First-principles data

| crystal | system | theory | remark | molecular E_ads, negative for exothermic adsorption [eV] |
|---|---|---|---|---|
| TiN(111), with a full layer of O in the places of the next N, and H on one O in three, carrying the product of O-H* + CoCp2 → O-Co(C5H5)* + CpH | H2 adsorbed, 0.93 nm² cell | optB88-vdW//r2SCAN+rVV10 | not checked against measurements; the precursor's own reaction is doubtful | -0.14 |
| bare Ru(10-10) | MoO2Cl2 adsorbed on a full inhibitor layer of aniline (bound by aniline → C6H6N* + ½ H2; 3.3 per nm²), less one molecule per cell,, 0.92 nm² cell | rev-vdW-DF2//r2SCAN+rVV10 | not checked against measurements; its electronic state is in doubt; r2SCAN+rVV10's magnetism here may be an artefact | -2.11 |
| aminated monoclinic HfO2(001), with 3.8 bridging NH2 and 3.8 bridging OH per nm² | tetrakis(dimethylamido)hafnium adsorbed, 1.06 nm² cell | optB88-vdW//r2SCAN+rVV10 | not checked against measurements; crowded by its periodic images; the slab has a lower form | -1.37 |
| (0001) surface of β-Si3N4 bearing 6.0 Si-H bonds and 6.0 NH groups per square nanometer | MoF6 adsorbed, 1.50 nm² cell | optB88-vdW//r2SCAN+rVV10 | not checked against measurements; includes a rearrangement of the surface; the adsorbed molecule has a nearly broken bond | -1.39 |
| Cl-covered Cu(100) (θ = 0.5 ML, fourfold hollow, c(2×2)) | Mo(CO)6 adsorbed, 1.01 nm² cell | r2SCAN+rVV10 | not checked against measurements | -0.41 |
| amorphous Ta2O5 with 4.7 OH per nm², carrying the product of O-H* + Ru(acac)2(CO)2 → O-Ru(acac)(CO)2* + Hacac | H2 adsorbed, 1.27 nm² cell | r2SCAN+rVV10 | not checked against measurements; one patch of a glass that a learned potential made; the precursor's own reaction is doubtful; the reference surface relaxed to a lower form; the slab has a lower form | -0.09 |
| amorphous WO3 with 4.1 × 10¹⁴ OH/cm² (model of W native oxide) | tetrakis(dimethylamido)hafnium adsorbed on a full inhibitor layer of 3-hexyne (bound by hexyne + H* → C6H11*; 2.7 per nm²), less one molecule per cell,, 1.46 nm² cell | rev-vdW-DF2//r2SCAN+rVV10 | not checked against measurements; one patch of a glass that a learned potential made | -0.85 |
| Pt (111), bare | tricarbonyl(trimethylenemethane)ruthenium adsorbed on a full inhibitor layer of butanal (bound by butanal → C4H7O* + ½ H2; 5.4 per nm²), less one molecule per cell,, 1.67 nm² cell | optB88-vdW//r2SCAN+rVV10 | not checked against measurements; the reference layer relaxed to a lower form | -0.65 |
| Mo(110), with half a layer of O in threefold hollows (2×1) | bis(ethylcyclopentadienyl)ruthenium adsorbed on a full inhibitor layer of (dimethylamino)trimethylsilane (bound by SiMe3(NMe2) → SiC3H9* + C2H6N*; 1.1 per nm²), less one molecule per cell,, 1.82 nm² cell | rev-vdW-DF2//r2SCAN+rVV10 | not checked against measurements | -0.98 |
| Co (0001), bare | tricarbonyl(trimethylenemethane)ruthenium adsorbed on a full inhibitor layer of butanal (bound by butanal → C4H7O* + ½ H2; 6.1 per nm²), less one molecule per cell,, 1.47 nm² cell | r2SCAN+rVV10 | not checked against measurements; the reference layer relaxed to a lower form | -0.38 |
| Ge(100)-(2×1) with H-Ge-Ge-H surface dimers (one H per dimer atom) | SiHCl3 adsorbed, 1.28 nm² cell | ωB97M-V//r2SCAN+rVV10 | not checked against measurements | -0.42 |
| bare TaN(100), cubic phase, distorted | aniline adsorbed, 1.54 nm² cell | RPBE//r2SCAN+rVV10 | not checked against measurements; a structure isn't fully relaxed; its electronic state is in doubt; the ideal slab's distortion is peculiar to this cell | -0.26 |
| bare W(110) | H2O adsorbed on a full inhibitor layer of trimethoxy(phenyl)silane (bound by SiPh(OMe)3 → SiC9H13O3* + ½ H2; 1.3 per nm²), 1.48 nm² cell | RPBE//r2SCAN+rVV10 | r2SCAN+rVV10 missed its lab check on layers' densities and losses; includes a rearrangement of the surface; some of the layer's molecules broke further as it was packed | -0.26 |
| model of the native oxide film on cobalt, wurtzite CoO(0001) with bridging OH at a surface density of 5.7 nm⁻² | MoO2Cl2 adsorbed on a full inhibitor layer of acetylacetone (enol) (bound by Hacac + OH* → C5H7O2* + H2O; 2.8 per nm²), 1.40 nm² cell | r2SCAN+rVV10 | not checked against measurements; includes a rearrangement of the surface | -2.55 |
| OH-terminated a-MoO3 (4.1 OH/nm²) as a model for molybdenum native oxide | tricarbonyl(trimethylenemethane)ruthenium adsorbed on a full inhibitor layer of aniline (bound by aniline + OH* → C6H6N* + H2O; 2.7 per nm²), less one molecule per cell,, 1.46 nm² cell | HSE06-D3(BJ)//r2SCAN+rVV10 | not checked against measurements; one patch of a glass that a learned potential made | -1.09 |
| Si(100)-(2×1), with one H on each dimer atom, carrying the product of MoOF4 → MoOF4* (with new covalent bonds, with further changes of bonds) | H2 adsorbed, 1.18 nm² cell | r2SCAN+rVV10 | not checked against measurements; the precursor's own reaction is doubtful | -0.12 |